DFT results

| Formula | Space group | System | Theory | Remark | Result |
|---|---|---|---|---|---|
| Nb₃CrAl₂C₂ | P3m1 | - | rMS-RPBEl | - | DOS within ~0.4 eV of EF 0.448 states/eV per atom |
| W3VS6Se2 | Imm2 | neutral S-on-Se antisite, 24-atom cell | optB88-vdW | - | DOS within ~0.4 eV of EF 0.323 states/eV per atom |
| ScFe₅Ga₇ | Cm | - | DFT-LDA | - | DOS within ~0.4 eV of EF 0.611 states/eV per atom; spin polarisation in the vicinity of the Fermi level -20.47 %; largest atomic spin magnetic moment 2.413 μ_B |
| Sr3Pt | R-3c | - | GGA-PBEsol | - | DOS within ~0.4 eV of EF 0.672 states/eV per atom |
| TiV2Ta3Ge3 | Amm2 | - | r²SCAN | - | DOS within ~0.4 eV of EF 0.536 states/eV per atom; spin polarisation in the vicinity of the Fermi level 37.41 %; largest atomic spin magnetic moment 1.399 μ_B; energy of mixing ΔE_mix (reference states: TiTaGe and VTaGe, both in space group P6̄2m) 21.42 meV per atom |
| MoAl5 | R-3c | Bi substituting for Al (next to 10 Al and 2 Mo), 10% Bi | r2SCAN+rVV10 | - | DOS within ~0.4 eV of EF 0.392 states/eV per atom |
| TaMo₃Se₆Te₂ | P1 | - | r2SCAN+D3(BJ) | - | DOS within ~0.4 eV of EF 0.362 states/eV per atom |
| Zr₂PdNiCu₂Ga₂ | P4̄m2 | neutral Cu vacancy defect (v_Cu) (14-fold site), 32-atom host supercell | HSE | - | DOS within ~0.4 eV of EF 0.325 states/eV per atom |
| Y₅Ge₃ | P6₃/mcm | Pt dopant on a Ge site (Pt_Ge), 1/12 substitution | r²SCAN | - | DOS within ~0.4 eV of EF 0.594 states/eV per atom |
| Sn₂Pt₃S₃Se₇ | P3m1 | - | r²SCAN | - | DOS within ~0.4 eV of EF 0.115 states/eV per atom |
| Fe₂GaSi | P4/mmm | As dopant on a Si site (As_Si), 1/8 substitution | BEEF-vdW | doubtful | DOS within ~0.4 eV of EF 0.792 states/eV per atom; total spin magnetic moment of the cell 0.003 μ_B; largest atomic spin magnetic moment 0.000 μ_B |
| In₇As₂Sb₅ | C2/m | - | r²SCAN | - | DOS within ~0.4 eV of EF 0.522 states/eV per atom |
| Ta₄C₂SbAs | P6̄m2 | Si dopant on an As site (Si_As), 1/4 substitution | HSE | - | DOS within ~0.4 eV of EF 0.301 states/eV per atom |
| Co₃Si | P6₃/mmc | Ir dopant on a Si site (Ir_Si), 1/6 substitution | HSE | - | DOS within ~0.4 eV of EF 0.538 states/eV per atom |
| Nb₆Mo₆Pb₂SiGe | R3 | - | r²SCAN | - | DOS within ~0.4 eV of EF 0.439 states/eV per atom; energy of mixing ΔE_mix (reference states: Nb₃Mo₃PbGe and Nb₃Mo₃PbSi, both in space group R3) -0.824 meV per atom |
| La3Y2Sn3 | P63/mcm | neutral Y-on-Sn antisite, 32-atom cell | r²SCAN | - | DOS within ~0.4 eV of EF 0.924 states/eV per atom |
| WPt6Ag | P4/mmm | neutral Pt vacancy (next to 8 Pt and 4 W), 32-atom cell | LAK | - | DOS within ~0.4 eV of EF 0.625 states/eV per atom |
| TiNbRu₂ | P4/mmm | Ta dopant on a Nb site (Ta_Nb), 1/8 substitution | r2SCAN+SOC | doubtful: the cells may differ in a second way, such as a distortion that only some of them made, so their differences needn't come from the stated change | DOS within ~0.4 eV of EF 0.710 states/eV per atom |
| Mg6RhAg | C2/m | Au substituting for Mg (13-fold site), 1 in 24 | DFT-LDA | - | DOS within ~0.4 eV of EF 0.351 states/eV per atom |
| WV2O5N | Cmm2 | close pair | OFR2 | - | DOS within ~0.4 eV of EF 0.436 states/eV per atom; spin polarisation in the vicinity of the Fermi level 94.08 %; total spin magnetic moment of the cell 6 μ_B; largest atomic spin magnetic moment 1.533 μ_B |
| CaAu₄Cd₂ | I4/mmm | Ni dopant on an Au site (Ni_Au), 1/16 substitution | GGA-PBEsol | - | DOS within ~0.4 eV of EF 0.333 states/eV per atom |
| Y3AuAl3Ge2 | P31m | Hf substituting for Y, 1 in 9 | GGA-PBEsol | - | DOS within ~0.4 eV of EF 0.473 states/eV per atom |
| MgZrCo | Cmcm | neutral Zr vacancy defect (v_Zr), 36-atom host supercell | r²SCAN | - | DOS within ~0.4 eV of EF 0.705 states/eV per atom; spin polarisation in the vicinity of the Fermi level -14.72 %; largest atomic spin magnetic moment 1.258 μ_B |
| Ca2Pt4ZnSn3 | C222 | In substituting for Sn (4-fold site), 1 in 9 | r²SCAN | doubtful: it relaxed to a cell whose proportions differ from the given one's by over 8% | DOS within ~0.4 eV of EF 0.466 states/eV per atom |